## molybdenum diarsenide (MoAs2) [C2/m], P = 10 GPa
r²SCAN results
remark: without LO-TO splitting
ω_max(Γ): 338 1/cm

## ordered ZnS0.2Te0.8 [I-4]
HSE06 results
remark: without LO-TO splitting
ω_max(Γ): 277 1/cm